Computed values

## gas-phase reaction SiF3I → SiF2I + F
a collision-limit estimate on PBE0-D3(BJ) results
remark: not checked against measurements
log10 of an upper bound on the high-pressure rate constant in s⁻¹ (200 °C): -51.0
log10 of an upper bound on the high-pressure rate constant in s⁻¹ (300 °C): -38.9
log10 of an upper bound on the high-pressure rate constant in s⁻¹ (400 °C): -30.5

## dehydrated a-SiO2 (1.4 free OH nm⁻², strained and exposed Si), reaction O-H* + GeCl4 → O-GeCl3* + HCl, 1.45 nm² cell, gas at 10 Pa
transition-state theory on ωB97M-V//r²SCAN+rVV10 results
remark: not checked against measurements; one patch of a glass that a learned potential made; the slab has a lower form
Arrhenius activation energy of desorption of the gaseous product (250 °C): 0.18 eV
log10 of the rate constant of desorption of the gaseous product in s⁻¹ (250 °C): 12.7

## bare TiN(100), Mo(C6H6)2 adsorbed on a full inhibitor layer of aniline (bound by aniline → C6H6N* + ½ H2; 4.5 per nm²), 1.78 nm² cell, gas at 10 Pa
transition-state theory on optB88-vdW//r²SCAN+rVV10 results
remark: not checked against measurements; a structure isn't fully relaxed; with estimated vibrations
log10 of the equilibrium fractional coverage by the intact molecule, ignoring reactions (250 °C): -6.3

## Al2O3(0001) (α phase, clean surface), O atom (bonded to C, and to Al of the surface) of intact adsorbed acetone, coverage 0.73 per nm²
r²SCAN ΔSCF on r²SCAN+rVV10 geometries results
remark: less sure, as electrons probably drifted into a level that the hole pulls down
core-level O 1s binding energy (from the vacuum level of the adsorbate-free surface, calibrated to one measured line): 538.97 eV
core-level O 1s binding-energy shift (relative to the substrate's own line): 3.64 eV
final-state (screening) part of the O 1s shift (relative to the substrate's own line): 0.46 eV

## Si-Si dimer bond cleavage by aqueous OH⁻ at SiF-Si in the H-terminated nine-atom Si(100) cage cluster model of silicon, 3 further explicit waters, etchant at 1 mol/L, associative path
ωB97M-V/SMD//B3LYP-D4 results
remark: this method missed its lab check
electronic energy of the reactant complex relative to the separated reactants: -25.5 kJ/mol
electronic energy of the first transition state relative to the separated reactants (Si-O forms and H transfer): -19.9 kJ/mol
electronic energy of the first intermediate relative to the separated reactants (adduct): -103.5 kJ/mol
electronic energy of the second transition state relative to the separated reactants (Si-Si breaks): -89.3 kJ/mol
electronic energy of the second intermediate relative to the separated reactants (with the bond broken and a new group on the center): -104.5 kJ/mol
electronic energy of the third transition state relative to the separated reactants (H transfer): -71.6 kJ/mol

## B19 AuCd (Pmma)
DFT (r2SCAN) results
remark: not checked against measurements
Fermi surface area summed over both spins: 32.9 Å⁻²
mean Fermi velocity: 15.1 ×10⁵ m/s
density of states at the Fermi level: 0.258 states/(eV atom)

## W(110) with a (2×1) overlayer of 0.5 ML O in threefold hollow sites, reaction BuSH → SBu* + H* (by S-H scission, with the H going to the surface's O; BuSH = butanethiol), 1.13 nm² cell
rev-vdW-DF2//r²SCAN+rVV10 results
remark: not checked against measurements
reaction energy (from the separated reactants to the adsorbed products): -1.41 eV

## neutral complex [MnCl(OH)(H2O)4] in water, octahedral, sextet
ωB97M-V/SMD//B3LYP-D4 with no outer waters results
remark: a structure keeps a stray imaginary mode
intrinsic atomic orbital charge on Mn: 1.40 e
intrinsic atomic orbital charge on the Cl ligand: -0.81 e
mean intrinsic atomic orbital charge per water ligand: 0.04 e
intrinsic atomic orbital charge on the hydroxide ligand: -0.75 e
intrinsic atomic orbital charge on the most positive H: 0.428 e
spin population on Mn: 4.79

## the reaction RuH2(PF3)2* → RuH(PF3)2* + H* on Ru/Si-terminated CsCl-type RuSi(110)
harmonic transition-state theory on rev-vdW-DF2 results
remark: this method missed its lab check on barriers
log10 of the forward rate constant in s⁻¹ (200 °C): 8.6
log10 of the forward rate constant in s⁻¹ (300 °C): 9.4
log10 of the forward rate constant in s⁻¹ (400 °C): 9.9
log10 of the backward rate constant in s⁻¹ (300 °C, per site at unit coverages): 10.3

## (112) facet of tetragonal MoSi2, Si-terminated, with adsorbed PF3, 1.24 nm² cell
rev-vdW-DF2 results
remark: the surface itself rearranges
work function (4.8 per nm²): 4.73 eV
mean Bader charge per adsorbate (4.8 per nm²): -0.19 e

## individual Mn atom on a free-standing 1H-TaS2 monolayer in which O occupies one S site of the upper S plane, where it lands from below
rev-vdW-DF2 results
remark: the spin state depends on the k-mesh
Hirshfeld moment of Mn: 3.50 μB
net spin moment: 4.2 μB

## SiC (P63mc), 4H polytype, in compression along [10-10], other stresses relaxed
DFT (r2SCAN) results
transverse strain (perpendicular to the load and to [-12-10], at 0.8% compressive strain): 0.1 %
transverse strain (perpendicular to the load and to [-12-10], at 2% compressive strain): 0.1 %
transverse strain (perpendicular to the load and to [-12-10], at 4% compressive strain): 0.2 %
transverse strain (perpendicular to the load and to [-12-10], at 6% compressive strain): 0.3 %
transverse strain (perpendicular to the load and to [-12-10], at 8% compressive strain): 0.4 %
transverse strain (perpendicular to the load and to [-12-10], at 10% compressive strain): 0.3 %

## amorphous multicomponent oxide with In, Ga and Zn cations in a mole ratio of 4:1:1, O atom (bonded to 2 In and 1 Ga; to 3 In and 1 Ga without the defect; 3.87 Å from the defect) at interstitial H (charge -1; as a hydroxyl; nearest metals In at 2.4 Å, Zn at 2.6 Å, In at 2.8 Å, In at 2.8 Å and In at 3.1 Å)
LAK on r²SCAN geometries results
remark: such values missed their lab check; a learned potential made the glass; metals trap two of the electrons, and in HSE06 such forms are almost never as stable as charge +1; includes a lasting rearrangement of the glass
quadrupole coupling C_Q of ¹⁷O: 4.87 MHz

## wurtzite AlN (P63mc), interstitial O, charge -1, spin 1/2, about Cs symmetry, nucleus: Al with 4 N at 1.91 to 1.96 Å and 1 O at 1.95 Å, 1.91 Å from the atom with the most spin, mean of 2 alike
hybrid DFT (HSE06) results
remark: this charge is never the stable one; the isotropic part lacks core polarization
isotropic ²⁷Al hyperfine coupling a: -11.8 MHz
axial ²⁷Al hyperfine coupling b (A∥ = a + 2b): 2.37 MHz

## polar orthorhombic (Pca21) Hf0.5Zr0.5O2 with Y on 6.25% of the cation sites and compensating vacancies on 1.56% of the O sites, (111) film at -2% biaxial strain, one quasi-random Hf15Zr15Y2O63 cell, uniform polarization reversal with oxygen crossing the cation planes, through Pbcm
DFT (LDA) results
remark: the same calculation in r2SCAN+rVV10 missed its lab check; real films switch at far lower fields
intrinsic coercive field from the path's steepest slope (forward): 16.5 MV/cm
intrinsic coercive field from the path's steepest slope (backward): 15.1 MV/cm

## a-InGaZnO4 (low density, 5.24 g/cc), In atom (bonded to 5 O; 2.56 Å from the defect) at interstitial H (charge +1; as a hydroxyl; nearest metals In at 2.6 Å, Zn at 2.6 Å, Ga at 2.7 Å, In at 2.8 Å and Zn at 2.8 Å)
DFT (r2SCAN) results
remark: not checked against measurements; a learned potential made the glass; without the cell's charged background, about 0.2 eV higher per unit of positive charge; with the core hole its sign may differ
initial-state In 1s binding-energy shift (relative to its element's mean in the defect-free film): 0.07 eV
initial-state In 1s binding-energy shift (relative to the same atom without the defect): 0.32 eV

## amorphous SiOCN (hydrogen content 11 at.%, cell composition Si40O40N18C10H14), reaction Si-O + NH3 → Si-NH2 + H-O of one molecule with one Si-O bond, mean over 3 typical bonds
r²SCAN on r²SCAN+rVV10 geometries results
remark: the same calculation in r2SCAN+rVV10 missed its lab check on reaction energies; the glass is a bond-switching model; at some sites the attacked bond doesn't fully break
reaction energy (from the free gas and the empty glass, negative if favourable): 1.87 eV

## interstitial Li atom in amorphous hydrogenated silicon carbonitride, a-SiCN:H, containing 21 at.% H, charge +1, Fermi level at mid-gap, mean over cells' lowest sites
DD-PBE0 on r²SCAN geometries results
remark: not checked against measurements; the glass is a bond-switching model; the guest binds to a flaw of the glass in some cells; the glass settled further in some cells
solution energy (against a free Li atom): -2.82 eV

## C15 Al2Ca (Fd-3m)
LAK results
remark: not checked against measurements
product ρλ of resistivity and mean free path (constant mean free path): 11.7 ×10⁻¹⁶ Ω m²

## gallium mononitride (GaN), pair made of O at the N position and a vacancy on the Ga sublattice (O(N)–V(Ga)), charge 0, spin 1, about Cs symmetry, nucleus: Ga with 4 N at 1.92 to 1.95 Å, 1.92 Å from the atom with the most spin, mean of 2 alike, the lower in isotropic coupling's size of 2 such
PBEsol on HSE06 geometries results
remark: the ground state is unsure
quadrupole coupling eQVzz/h of ⁶⁹Ga: 10.2 MHz
net spin on the atom (in its Voronoi cell): -0.001 electrons

## amorphous Ga2O3, O atom (bonded to 3 Ga; 3.39 Å from the defect) (the higher in coupling of 2 such) at an O vacancy (charge 0; the missing O was bonded to 3 Ga; nearest metals Ga at 1.7 Å, Ga at 1.9 Å, Ga at 3.1 Å, Ga at 3.2 Å and Ga at 3.7 Å)
HSE06 on r²SCAN geometries results
remark: such values missed their lab check; a learned potential made the glass; includes a lasting rearrangement of the glass
quadrupole coupling C_Q of ¹⁷O: 6.31 MHz

## gas-phase dissociation Si(OMe)3(StBu)⁺ → Si(OMe)2(StBu)⁺ + OCH3
ωB97M-V//ωB97X-D3(BJ) results
remark: not checked against measurements
dissociation energy at 0 K: 2.59 eV

## Mo_Se in free-standing monolayer 2H-WSe2
rev-vdW-DF2 results
remark: not checked against measurements
formation energy when neutral (from bcc Mo and solid Se): 5.20 eV

## In1 Pt2 Y1 (P6_3/mmc), r2SCAN structure
r²SCAN + SOC results
mean Fermi velocity: 5.84 ×10⁵ m/s

## α-aluminium trifluoride, W at the Al position (W(Al))
DFT (r2SCAN) results
distance from the W atom to its nearest neighbour, F (charge +3): 1.83 Å
displacement of the W atom from the lattice site (charge +3): 0.02 Å
distance from the W atom to its nearest neighbour, F (charge +2): 1.88 Å
displacement of the W atom from the lattice site (charge +2): 0.00 Å
distance from the W atom to its nearest neighbour, F (charge +1): 1.95 Å
displacement of the W atom from the lattice site (charge +1): 0.00 Å

## ruthenium monoaluminide (RuAl) (Pm-3m), free-standing [110] NW (diameter 0.49 nm), 6 atoms per repeat, as Al3Ru3, 300 K, current along the wire
PBEsol on rescaled r²SCAN geometries results
remark: not checked against measurements; partly reconstructed from the ideal cut; functionals differ widely on its moments; its moments gain little, and may vanish with more k-points
ballistic conductance (Fermi level shifted by -0.2 eV): 2.14 G₀
ballistic conductance (Fermi level shifted by -0.1 eV): 1.23 G₀
ballistic conductance (Fermi level shifted by +0.1 eV): 0.694 G₀
ballistic conductance (Fermi level shifted by +0.2 eV): 1.37 G₀

## gas-phase reaction Al(N(CH3)2)2Br → AlH(N(CH3)2)Br + CH3NCH2
PBE0-D3(BJ) results
magnitude of the transition state's imaginary frequency: 547 cm-1
C-H distance in the transition state (breaking bond): 1.811 Å
Al-N distance in the transition state (breaking bond): 1.95 Å
Al-H distance in the transition state (forming bond): 1.693 Å

## wurtzite beryllium monoxide (P6_3mc), In at the Be position (In(Be)), charge +1, no free-carrier scattering, averaged over directions
r²SCAN + T-matrix and Boltzmann transport results
remark: this method missed its lab check on dopants that give free carriers; the defect's scattering is probably a little low
threshold defect concentration (lowering the lattice thermal conductivity at 300 K by 10%): 4.7e+18 cm⁻³
threshold defect concentration (lowering the lattice thermal conductivity at 300 K by 50%): 6.5e+19 cm⁻³

## gaseous AsOCl⁺, doublet, cation of: chlorooxoarsenic
ωB97X-D3(BJ) results
Hirshfeld charge on the As atom: 0.83 e
Hirshfeld charge on the O atom: 0.00 e
Hirshfeld charge on the Cl atom: 0.17 e
Hirshfeld spin population on the As atom: 0.02
Hirshfeld spin population on the O atom: 0.88
Hirshfeld spin population on the Cl atom: 0.10

## ordered Ga0.125Al0.875N (Cm), B at the N position (B(N)), an ordered alloy, on the 4b site with 3 Al + 1 Ga neighbours at a mean 1.90 Å, in the growth that favours it most, with chemical potentials relative to the elements of -1.45 eV for B and -1.3 eV for N
r²SCAN with HSE06 band edges results
remark: not checked against measurements
formation energy with Fermi level at valence band top (charge +1): 5.18 eV
formation energy with Fermi level at valence band top (charge 0): 7.03 eV
formation energy with Fermi level at valence band top (charge -1): 9.88 eV
formation energy with Fermi level at valence band top (charge -2): 13.66 eV
formation energy with Fermi level in mid gap: 7.03 eV

## CH2C(C)CHCHC adsorbed on Sc/Si-terminated ScSi(010) (axes c < a < b)
rev-vdW-DF2 results
shortest bond from adsorbate C to surface Si: 1.96 Å
shortest bond from adsorbate C to surface Sc: 2.12 Å
longest C-C bond length within the adsorbate: 1.47 Å

## amorphous In-Ga oxide (In:Ga = 2:1), O atom (bonded to 2 In and 2 Ga; 3.22 Å from the defect) at interstitial H (charge +1; as a hydroxyl; nearest metals In at 2.4 Å, In at 2.6 Å, In at 2.7 Å, In at 2.7 Å and Ga at 2.9 Å)
LAK on r²SCAN geometries results
remark: such values missed their lab check; a learned potential made the glass
quadrupole coupling C_Q of ¹⁷O: -1.93 MHz